Computed values

According to DFT-r2SCAN, AsFeSe [Pmn21, orthorhombic] has a crystal density of 7.14 g/cc, a cohesive energy of 3.59 eV atom⁻¹ and a density of states at the Fermi level of 0.09 per eV per atom. Measurements on AsFeSe (arsenopyrite type, P21/c) find a density of 7.24 g/cm³ (298 K, X-ray density).

According to DFT-r2SCAN, Cr5Ge3 [I4/mcm, tetragonal] has a crystal density of 6.74 g/cc, a decomposition energy ΔEd (compound minus competing phases) of -12 meV per atom, a cohesive energy of 3.65 eV atom⁻¹ and a density of states at the Fermi level of 0.62 per eV per atom.

At the DFT-r2SCAN level, GdPt2 [P63/mmc, hexagonal] shows a crystal density of 15.98 g/cc, a cohesive energy of 6.21 eV atom⁻¹ and a density of states at the Fermi level of 0.50 per eV per atom.

At the DFT-PBE level, fluorite-type Al2Pt shows a crystal density of 7.87 g/cc, a decomposition energy ΔEd (compound minus competing phases) of -24 meV per atom, a cohesive energy of 5.02 eV atom⁻¹ and a density of states at the Fermi level of 0.40 per eV per atom. When Al2Pt (Fm-3m) is measured, the density is 7.963 g/cm³ (X-ray).

According to r2SCAN+rVV10, RbAu2As [I41/amd] has a crystal density of 7.09 g/cc, a decomposition energy ΔEd (compound minus competing phases) of 85 meV per atom and a cohesive energy of 3.17 eV atom⁻¹.

At the optB86b-vdW level, vacancy-ordered double perovskite Br6Cs2Pd shows a crystal density of 4.80 g/cc and a decomposition energy ΔEd (compound minus competing phases) of -52 meV per atom.

According to DFT-r2SCAN, CuO4Se [Cmcm, orthorhombic] has a crystal density of 4.74 g/cc, a decomposition energy ΔEd (compound minus competing phases) of 17 meV per atom and a cohesive energy of 3.64 eV atom⁻¹.

At the r2SCAN+U level, NiO4Ta [P2/c, monoclinic] shows a crystal density of 8.10 g/cc and a decomposition energy ΔEd (compound minus competing phases) of 97 meV per atom.

At the r2SCAN+rVV10 level, Sr2OF2 [Pnma] shows a crystal density of 4.87 g/cc and a cohesive energy of 5.38 eV atom⁻¹.

At the DFT-r2SCAN level, OTi3 [P-31c, trigonal] shows a crystal density of 4.91 g/cc, a decomposition energy ΔEd (compound minus competing phases) of -16 meV per atom, a cohesive energy of 5.75 eV atom⁻¹ and a density of states at the Fermi level of 0.53 per eV per atom.

At the DFT-PBE level, NdMgNi4 [F-43m] shows a crystal density of 7.49 g/cc, a decomposition energy ΔEd (compound minus competing phases) of -44 meV per atom and a density of states at the Fermi level of 0.89 per eV per atom.

According to r2SCAN+rVV10, ZnGa4TcTe8 [P-4] has a crystal density of 5.66 g/cc, a decomposition energy ΔEd (compound minus competing phases) of 158 meV per atom and a cohesive energy of 3.14 eV atom⁻¹.

According to DFT-r2SCAN, Ba2CrF6 [P4/mbm, tetragonal] has a crystal density of 4.08 g/cc and a cohesive energy of 5.02 eV atom⁻¹.

According to r2SCAN+rVV10, Br2Cl3CoLi3 [C2/m, monoclinic] has a crystal density of 3.30 g/cc and a cohesive energy of 3.46 eV atom⁻¹.

At the rev-vdW-DF2 level, ClGe2H3I2 [P1, triclinic] shows a crystal density of 3.71 g/cc and a decomposition energy ΔEd (compound minus competing phases) of 114 meV per atom.

At the DFT-r2SCAN level, AlCrF6 [Imma, orthorhombic] shows a crystal density of 2.65 g/cc, a decomposition energy ΔEd (compound minus competing phases) of 23 meV per atom and a cohesive energy of 5.01 eV atom⁻¹.